First-principles data

## Sc5In3N8 (Immm)
r2SCAN+D3(BJ)-ATM results
calculated Eg (direct): 1.274 eV

## ordered Si0.5Ge0.25Sn0.25 (No. 8), uniaxial [010] strain of -0.5%
PBEsol results
V/N: 25 A^3/atom

## ordered YCuSnSe2.5S0.5 (No. 1)
optB88-vdW results
remark: doubtful: it includes the strain energy of another functional's geometry
enthalpy of formation: -1.0 eV/atom

## HgIn4Sb4S (No. 160), uniaxial [1-100] strain of +1%
CHGNet 0.3.0 (machine-learned potential) results
remark: without LO-TO splitting
highest phonon wavenumber at q = 0 (without LO–TO splitting): 209 1/cm

## In2Se (No. 164), -1% (11-20) biaxial strain
PBEsol results
electronic density of states near the Fermi level (within about 0.2 eV): 0.312 states/eV per atom
mean Fermi speed: 9.127 10⁵ m/s
total energy per atom referenced to zero strain: 1.306 meV atom⁻¹
mean in-plane stress (negative in compression): -0.786 GPa

## RhCu2In (No. 119), at the lattice parameters of RhZn2In
vdW-DF2 results
electronic density of states near the Fermi level (within about 0.2 eV): 0.582 states/eV per atom
mean Fermi speed: 5.008 10⁵ m/s

## ordered Hg0.25Zn0.75Se0.25Te0.75 (No. 160), under 3 GPa
PBEsol results
V/N: 27 A^3/atom

## SiGe (Pmm2)
evGW0@PBEsol results
calculated Eg (direct): 1.032 eV

## Mg2NaInSe4 (No. 8)
HSE06 results
avg. NN distance at the Na site (4 neighbors): 2.759 angstrom

## La3NOS2 (No. 12)
PBEsol results
bulk modulus B0: 67 GPa

## Ag3C3N3Te2S (No. 8)
PBEsol results
remark: doubtful: it relaxed to a cell whose proportions differ from the given one's by over 8%
average high-frequency dielectric constant: 4.197
directionally averaged long-wavelength refractive index: 2.049

## RbCsS (No. 129)
r2SCAN results
remark: doubtful
reciprocal of the direction-averaged inverse hole effective mass: 2.262 m₀

## Cs3LaSc2S6 (Cm)
vdW-DF3-opt1 results
calculated energy gap: 2.0 eV

## BaGeN2 (No. 129)
MS1 results
enthalpy of formation: -0.3 eV/atom

## RaB2H6 (No. 160)
PBEsol results
calculated Eg (direct): 3.897 eV

## ordered CrS1.5Se0.5 (No. 156), under 2 GPa
r2SCAN+D3(BJ) results
lowest Γ-point phonon frequency excluding acoustic modes (imaginary reported as negative): 33.26 1/cm